DFT results

Formula  Symmetry  Case  Method  Result
InGaAsSb  R3m  -  MACE-MPA-0 (machine-learned potential)  lowest optical phonon at the zone centre (negative if imaginary) 40.21 cm⁻¹
Fe3HgC  Pm-3m  -  PBE  lowest optical phonon at the zone centre (negative if imaginary) 120.4 cm⁻¹
CsAu3Se2  P-3m1  -2.25% biaxial strain in the (10-10) plane, other dimensions held  PBEsol  lowest optical phonon at the zone centre (negative if imaginary) 39.57 cm⁻¹; mean electronic relative permittivity 7.449; long-wavelength refractive index (mean over directions) 2.729
Al₂PSb  P4̄m2, no. 115  +2.4% shear strain between [110] and [001]  PBEsol  lowest optical phonon at the zone centre (negative if imaginary) 90.40 cm⁻¹
Sn2HfTiO6  I4mm  on the lattice of Ge2HfTiO6  MACE-MPA-0 (machine-learned potential)  lowest optical phonon at the zone centre (negative if imaginary) -62.32 cm⁻¹
CsAu₄Se₃  P4/mmm, no. 123  -  PET-OMAD-S (machine-learned potential)  lowest optical phonon at the zone centre (negative if imaginary) -61.30 cm⁻¹
Au₂CdSiSe₄  I4̄, no. 82  -  PET-MAD-S 1.6 (machine-learned potential)  lowest optical phonon at the zone centre (negative if imaginary) -37.94 cm⁻¹
Sb2Te3  R-3m  -1.5% biaxial strain in the (0001) plane  LDA  lowest optical phonon at the zone centre (negative if imaginary) 56.86 cm⁻¹
SnAl₂  P3̄m1, no. 164  on the lattice of GaAl2  PET-MAD-S 1.6 (machine-learned potential)  lowest optical phonon at the zone centre (negative if imaginary) 104.8 cm⁻¹
La₂NiSiO₆  P4/mmm, no. 123  -  PET-OMat-S (machine-learned potential)  lowest optical phonon at the zone centre (negative if imaginary) -170.5 cm⁻¹
K₂La₂V₃O₁₀  I4/mmm, no. 139  -  CHGNet 0.3.0 (machine-learned potential)  lowest optical phonon at the zone centre (negative if imaginary) 30.68 cm⁻¹
Si₅Ge₃  P4̄3m, no. 215  at 2 GPa  PBEsol  lowest optical phonon at the zone centre (negative if imaginary) 85.04 cm⁻¹
PbSe  -  atomically thin sheet  PET-OMAD-S (machine-learned potential)  lowest optical phonon at the zone centre (negative if imaginary) 34.16 cm⁻¹
Zn₃InAlO₆  R3m, no. 160  +2% uniaxial strain along [0001], other dimensions held  PBEsol  lowest optical phonon at the zone centre (negative if imaginary) 56.01 cm⁻¹
WMoS4  P-3m1  +1% biaxial strain in the (0001) plane  PBE+D3(BJ)  lowest optical phonon at the zone centre (negative if imaginary) 21.51 cm⁻¹; mean electronic relative permittivity 12.33; long-wavelength refractive index (mean over directions) 3.511
Ga₃AlAs₄  P3m1, no. 156  -  PBEsol  lowest optical phonon at the zone centre (negative if imaginary) 49.80 cm⁻¹
2H delafossite AgAlO₂  -  +1% biaxial strain in the (0001) plane  PBEsol  lowest optical phonon at the zone centre (negative if imaginary) 48.58 cm⁻¹; mean electronic relative permittivity 5.888; long-wavelength refractive index (mean over directions) 2.426; birefringence (extraordinary less ordinary index) -0.171
Sc₂Cd₃SnO₈  Cm, no. 8  -  SevenNet-0+D3(BJ) (machine-learned potential)  lowest optical phonon at the zone centre (negative if imaginary) 35.78 cm⁻¹
half-Heusler VFeSb  -  -  LDA  lowest optical phonon at the zone centre (negative if imaginary) 230.3 cm⁻¹
C15 SrIr₂  -  -  RPBE  lowest optical phonon at the zone centre (negative if imaginary) -58.71 cm⁻¹
Hg₂SeTe  R3m, no. 160  on the lattice of Cd2SeTe  r2SCAN  lowest optical phonon at the zone centre (negative if imaginary) 16.04 cm⁻¹
tetragonal BaTiO₃  P4mm, no. 99  -1% uniaxial strain along [100]  r2SCAN  lowest optical phonon at the zone centre (negative if imaginary) -136.1 cm⁻¹
Sb4Bi3I3  C2/m  -  PET-OMat-S (machine-learned potential)  lowest optical phonon at the zone centre (negative if imaginary) -50.31 cm⁻¹
RuIr₃Si₈  Cmmm, no. 65  -  PET-OMat-S (machine-learned potential)  lowest optical phonon at the zone centre (negative if imaginary) 66.41 cm⁻¹
Ba₂SnTiO₆  Fm3̄m, no. 225  -2% biaxial strain in the (001) plane  rigid-ion Morse (force field)  lowest optical phonon at the zone centre (negative if imaginary) 125.5 cm⁻¹
TaNb  Cmmm, no. 65  -  PET-OMAD-S (machine-learned potential)  lowest optical phonon at the zone centre (negative if imaginary) 97.33 cm⁻¹
InGa₃Al₂N₆  P3m1, no. 156  -  PET-OMAD-S (machine-learned potential)  lowest optical phonon at the zone centre (negative if imaginary) 64.47 cm⁻¹
Os₂InZn₄Ga  R3̄m, no. 166  -  PET-MAD-S 1.6 (machine-learned potential)  lowest optical phonon at the zone centre (negative if imaginary) 41.99 cm⁻¹
Sr₂ZrSnO₆  I4/m, no. 87  -  rigid-ion Morse (force field)  lowest optical phonon at the zone centre (negative if imaginary) -45.16 cm⁻¹
B2 NiMn  Pm3̄m, no. 221  -1% biaxial strain in the (001) plane  PBE  lowest optical phonon at the zone centre (negative if imaginary) 239.1 cm⁻¹
Bi₂S₃  -  atomically thin sheet, +1% biaxial strain in its plane  r2SCAN  lowest optical phonon at the zone centre (negative if imaginary) 27.62 cm⁻¹
half-Heusler ZrNiSn  -  -1% biaxial strain in the (001) plane  PBEsol  lowest optical phonon at the zone centre (negative if imaginary) 195.7 cm⁻¹